third transition state in the aqueous cleavage of the Ti-O bond of Ti(OH)2F-OTi(OH)3 (a cluster model of TiO2) by F⁻, 3 further explicit waters, etchant at 1 mol/L, a path on which the metal first binds the new group; at this point: Ti-O breaks by ωB97M-V/SMD//B3LYP-D4 -> Ti–O(leaving group) Wiberg bond index 0.07, net atomic charge of the titanium centre from intrinsic atomic orbitals 1.51 e, IAO atomic charge on the departing O atom -0.80 e
aqueous TiF3-OTi(OH)3, before any attack on the bond shown by the dash by ωB97M-V/SMD//B3LYP-D4 -> Ti–O(leaving group) Wiberg bond index 1.2, net atomic charge of the titanium centre from intrinsic atomic orbitals 1.69 e, IAO atomic charge on the departing O atom -0.71 e, ε_HOMO -11.750 eV, LUMO eigenvalue (state may have diffuse character) 0.030 eV
the fifth transition state in the aqueous cleavage of the Ti-O bond of Ti(OH)3-OTi(OH)3 (a cluster model of TiO2) by HO2⁻ (keeping its O-O bond), 3 further explicit waters, etchant at 1 mol/L, a path on which the metal first binds the new group; at this point: Ti-O breaks by ωB97M-V/SMD//B3LYP-D4 -> Ti–O(leaving group) Wiberg bond index 0.09, net atomic charge of the titanium centre from intrinsic atomic orbitals 1.48 e, IAO atomic charge on the departing O atom -0.85 e
first saddle point on the reaction path for Ti–O bond rupture by H3PO4 in water-solvated TiF3-OTi(OH)3 (cluster model for TiO2), 3 further explicit waters, etchant at 1 mol/L, a path on which the metal first binds the new group; at this point: Ti-O forms and H transfer by ωB97M-V/SMD//B3LYP-D4 -> Ti–O(leaving group) Wiberg bond index 0.92, net atomic charge of the titanium centre from intrinsic atomic orbitals 1.65 e, IAO atomic charge on the departing O atom -0.72 e, Wiberg bond index of the forming Ti–O bond 0.03